Calculated properties

We ran our DFT code (PBEsol) on HfO2: monoclinic HfO2 with 2 N and 1 Si added, and 1 Hf and 1 O removed, structure eeaa5c and found that its energy from the start is -1.00 eV. When CdSc2O4 (space group Fd-3m) is calculated with DFT-LDA, the magnetic moment is 0.0 μB per atom. Experimentally, ThS (Fm-3m) has a density of 9.54 g/cm³ (NaCl type, X-ray density, X-ray diffraction) and a cohesive energy of 6.55 eV per atom (heat of atomization). When rocksalt thorium monosulphide is calculated with r²SCAN, the density is 9.36 g/cm³, the energy above competing phases is -126 meV/atom, the cohesive energy is 6.49 eV/atom and the states at Fermi level is 0.63 per eV per atom. When Tl3OBr (space group P63/mmc) is calculated with HSE06+D3, the calculated band gap is 1.8 eV. We ran PBE+U on Ag(100)|ZnO|NiO|ZnO at +0.35% strain and found that its work function is 3.75 eV, its ordering energy is 67.9 meV, its film's stress is -2.87 N/m and its work of separation is 0.349 J/m². When RuH (ruthenium monohydride) (space group Fm-3m) is calculated with r2SCAN+rVV10, the calculated band gap is 0.0 eV. When the H3CO–Si–Si(O)–Br surface dimer under +1.5% strain is calculated with GGA-PBE, the strain and crowding energy is 0.95 eV per dimer. When CaCeBi2O6 (space group P-1) is calculated with r²SCAN, the volume is 16 Å³ per atom. We ran r²SCAN on AcNi2Ga3 (space group Cmcm) and found that its magnetic moment is 0.0 μB per atom. When SnS, doped with 10^19.82 cm⁻³ Na, grown at 700 °C with anion share 1 and 10^−2.5 bar of hydrogen, annealed at 275 °C is calculated with our DFT code (r2SCAN) (remark: hydrogen from H2 or its compound with the anion, whichever gives it the lower chemical potential), the log10 of the holes per cm³ is 20.43, the acceptor level is 0.00141 eV, the log10 of the solubility per cm³ is 20.73 and the supersaturation is -0.303 eV. We ran r²SCAN on Pr6Pd13Cd4 (space group Im-3m) (remark: 4f moments left out) and found that its magnetic moment is 0.0 μB per atom. When a (10-10)-oriented surface of LiScBi (space group P63/mmc) is calculated with RPBE, the adsorption energy of N by RPBE is -2.63 eV. When 10 µm of 2H-Al3GaN4, doped to 8e15 cm⁻³ is calculated with PBE bands corrected to HSE06 with PBE electron-phonon scattering, in an energy-diffusion equation, the field at which electrons ionise 10⁴ times per cm is 6.00 MV/cm. When Cu2Re3Se6 (space group C2/c) is calculated with r²SCAN, the density is 7.66 g/cm³, the energy above competing phases is 39 meV/atom and the cohesive energy is 4.49 eV/atom. We ran PET-MAD on a (114)-oriented surface of La3Cu4Ge4 (space group Immm) and found that its adsorption energy of whole H2 by a learned potential, which relaxed the structures is -0.20 eV and its energy of H2's fragments side by side by a learned potential, which relaxed the structures is -0.87 eV. When KZnP (space group P63/mmc) is calculated with the study of doping limits (r2SCAN+rVV10, against HSE06's band edges), the p-type doping limit above the valence-band top is -0.98 eV and the n-type doping limit below the conduction-band bottom is -0.39 eV. We ran r²SCAN on KSb(BO3)2 (space group R-3) and found that its formation energy is -2.2 eV per atom. When ScInF6 (space group P312) is calculated with r2SCAN+rVV10, the electron effective mass is 0.80 electron masses. When BaZrCu4 (space group P6/mmm) is calculated with GGA-PBE, the volume is 20 Å³ per atom. We ran r²SCAN on Sr2MgGe2 (space group Cmcm) and found that its density is 4.18 g/cm³, its energy above competing phases is 16 meV/atom, its cohesive energy is 3.27 eV/atom and its states at Fermi level is 0.12 per eV per atom. We ran Quantum ESPRESSO (PBE) on a 1×10¹⁶ cm⁻³ doped, 10-µm-thick layer of 4H carbon and found that its breakdown voltage is 2120 V, its electrons' drift velocity at breakdown is 1.34 10⁷ cm/s and its holes' ionisation threshold is 6.50 eV. We ran r²SCAN on Ti5(CN2)N4 (space group R-3m) and found that its formation energy is -1.5 eV per atom. When CsAlSiO4 (space group P31c) is calculated with r²SCAN, the density is 3.69 g/cm³, the energy above competing phases is 23 meV/atom and the cohesive energy is 5.90 eV/atom. When K2SiCl6 (space group Fm-3m) is calculated with r2SCAN+rVV10, averaged at 300 K, the mean hole mass is 1.82 mₑ. When Si: the Si(001) surface with 1 P and 2 H added, and 2 Si removed, structure 139c81 is calculated with our DFT code (PBEsol), the energy from the start is 0.49 eV. When ⅔ CN + ⅓ As on the C face of 3C-SiC(111) at −3% strain is calculated with GGA-PBEsol (remark: counted from the hydrogen-terminated face), the added surface stress is -5.89 N/m. We ran our DFT code (r2SCAN) on NbN/1.4 nm HfO2/0.8 nm SiO2 gate stack (oxygen plane: 3 N, contact plane: 4 Ti, 2nd plane: 4 C) and found that its threshold voltage is -0.262 V and its effective work function is 3.94 eV. When a (110)-oriented surface of CsCl-type thallous chloride is calculated with r2SCAN+rVV10, the semilocal ionisation energy is 5.69 eV and the semilocal electron affinity is 3.32 eV. When CH3SH adsorbed on a Ge–Ge dimer of the Ge(100) surface under −3% strain is calculated with PySCF (PBE-D3), the binding energy of the intact molecule is 0.937 eV, the barrier to moving the hydrogen is 0.113 eV, the binding energy of the split molecule is 2.09 eV and the energy released on splitting is 1.15 eV. We ran r²SCAN on LaCo2B2C (space group I4/mmm) and found that its density is 6.85 g/cm³, its energy above competing phases is 111 meV/atom, its cohesive energy is 5.85 eV/atom and its states at Fermi level is 0.35 per eV per atom. We ran r²SCAN on LiScRu4Sb2 (space group R-3m) and found that its volume is 15 Å³ per atom. We ran r2SCAN+rVV10 on Si2N3H (silicon nitride imide) (space group Cmc21) and found that its magnetic moment is 0.0 μB per atom.